Computed values

* C15 ZrIr$_2$, 193Ir Mössbauer spectrum: r²SCAN iridium isomer shift referenced to metallic iridium 0.99 mm/s
* tetragonal CaZrIr [P4/nmm], 193Ir Mössbauer spectrum: r²SCAN iridium isomer shift referenced to metallic iridium 2.70 mm/s
* Fe2IrI8 [#8], recoil-free γ-ray resonance absorption by iridium-193: r²SCAN+rVV10 iridium isomer shift referenced to metallic iridium -1.73 mm/s
* tetragonal Ti$_3$CrIr$_2$ [P4/mmm], 193Ir Mössbauer spectrum: r²SCAN iridium isomer shift referenced to metallic iridium 1.32 mm/s
* cubic TiIrZnAl [F$\bar{4}$3m], 193Ir Mössbauer spectrum: r²SCAN iridium isomer shift referenced to metallic iridium 1.19 mm/s, Ir quadrupole splitting 0.00 mm/s
* orthorhombic Co$_5$Ni$_6$Ir [Immm], 193Ir Mössbauer spectrum: r²SCAN iridium isomer shift referenced to metallic iridium 0.92 mm/s
* orthorhombic IrSbS [Pbca], 193Ir Mössbauer spectrum: r²SCAN iridium isomer shift referenced to metallic iridium -0.64 mm/s
* La3IrIn5 [P-62m], 193Ir Mössbauer spectrum: r²SCAN iridium isomer shift referenced to metallic iridium 0.47 mm/s
* tetragonal MnFeIr$_2$ [P4/mmm], 193Ir Mössbauer spectrum: r²SCAN iridium isomer shift referenced to metallic iridium 0.52 mm/s
* BaTiIrO6 [#149], recoil-free γ-ray resonance absorption by iridium-193: r²SCAN iridium isomer shift referenced to metallic iridium 0.84 mm/s
* orthorhombic CoIr$_2$ [Immm], 193Ir Mössbauer spectrum: r²SCAN iridium isomer shift referenced to metallic iridium 0.56 mm/s
* monoclinic Ti$_2$Ni$_9$Ir [C2/m], 193Ir Mössbauer spectrum: r²SCAN iridium isomer shift referenced to metallic iridium 1.23 mm/s
* hexagonal Mg$_2$Ir$_3$Zn [P6$_3$/mmc], 193Ir Mössbauer spectrum: r²SCAN iridium isomer shift referenced to metallic iridium 0.80 mm/s
* Ba3LaRuIrO9 [P63mc], 193Ir Mössbauer spectrum: r²SCAN iridium isomer shift referenced to metallic iridium -0.58 mm/s
* monoclinic IrAu$_5$Zn$_6$ [C2/m], 193Ir Mössbauer spectrum: r²SCAN iridium isomer shift referenced to metallic iridium -1.00 mm/s
* orthorhombic Fe$_5$Ni$_6$Ir [Immm], 193Ir Mössbauer spectrum: r²SCAN iridium isomer shift referenced to metallic iridium 0.85 mm/s
* monoclinic NiIrAs$_6$ [C2/m], 193Ir Mössbauer spectrum: r²SCAN iridium isomer shift referenced to metallic iridium -0.01 mm/s
* La3RhIr [C2/m], 193Ir Mössbauer spectrum: r²SCAN iridium isomer shift referenced to metallic iridium 3.37 mm/s
* tetragonal YIrBN [P4/nmm], 193Ir Mössbauer spectrum: r²SCAN iridium isomer shift referenced to metallic iridium 0.79 mm/s
* cubic Sr$_2$Ir$_2$O$_7$ [Fd$\bar{3}$m], 193Ir Mössbauer spectrum: r²SCAN iridium isomer shift referenced to metallic iridium -0.51 mm/s
* cubic Ir$_2$CuSn [Fm$\bar{3}$m], 193Ir Mössbauer spectrum: r²SCAN iridium isomer shift referenced to metallic iridium -1.54 mm/s, Ir quadrupole splitting 0.00 mm/s
* Sc2Mn3Ir [C2/m], 193Ir Mössbauer spectrum: r²SCAN iridium isomer shift referenced to metallic iridium 1.52 mm/s
* tetragonal LaTiIr$_2$Ga [I$\bar{4}$m2], 193Ir Mössbauer spectrum: r²SCAN iridium isomer shift referenced to metallic iridium 1.95 mm/s
* monoclinic Ti$_4$IrS$_8$ [C2/m], 193Ir Mössbauer spectrum: r²SCAN iridium isomer shift referenced to metallic iridium -1.46 mm/s
* hexagonal Y$_3$Rh$_2$IrZn$_3$ [P$\bar{6}$2m], 193Ir Mössbauer spectrum: r²SCAN iridium isomer shift referenced to metallic iridium 1.23 mm/s
* orthorhombic BaSr$_2$IrO$_5$ [Immm], 193Ir Mössbauer spectrum: r²SCAN iridium isomer shift referenced to metallic iridium -1.06 mm/s
* orthorhombic EuIrSn$_2$ [Cmcm], 193Ir Mössbauer spectrum: r²SCAN iridium isomer shift referenced to metallic iridium -0.18 mm/s
* tetragonal IrPd$_2$In$_4$ [I4/mmm], 193Ir Mössbauer spectrum: r²SCAN iridium isomer shift referenced to metallic iridium -1.53 mm/s
* orthorhombic Nb$_3$RuIr$_2$ [Cmmm], 193Ir Mössbauer spectrum: r²SCAN iridium isomer shift referenced to metallic iridium 1.30 mm/s
* BaSr4Ir [C2/m], 193Ir Mössbauer spectrum: r²SCAN iridium isomer shift referenced to metallic iridium 2.12 mm/s
* tetragonal Sr$_2$IrZn$_3$Sn$_4$ [P$\bar{4}$m2], 193Ir Mössbauer spectrum: r²SCAN iridium isomer shift referenced to metallic iridium -0.69 mm/s
* cubic RhIrCuGa [F$\bar{4}$3m], 193Ir Mössbauer spectrum: r²SCAN iridium isomer shift referenced to metallic iridium -0.95 mm/s, Ir quadrupole splitting 0.00 mm/s